{"formula": "wurtzite aluminium nitride", "case": "C–Y complex (CN–YAl), charge state +3, C1 symmetry", "xc": "HSE06 at r²SCAN's lattice", "remark": "the structure may be metastable in r2SCAN", "bond length C-N (at the defect) [Å]": 1.369}